| crystal | case | theory | remark | molecular adsorption energy (negative if bound) [eV] |
|---|---|---|---|---|
| amorphous SiO2 surface with an OH density of 4.1 nm⁻² | (ethylcyclopentadienyl)(pyrrolyl)ruthenium adsorbed, 1.45 nm² periodic slab model | optB88-vdW//r2SCAN+rVV10 | not checked against measurements; one patch of a glass that a learned potential made; the slab has a lower form | -1.76 |
| β-Si3N4(0001) with 6.0 OH and 6.0 NH per nm² | (cyclopentadienyl)trimethoxohafnium adsorbed, 1.50 nm² cell | optB88-vdW//r2SCAN+rVV10 | not checked against measurements; the slab has a lower form | -1.33 |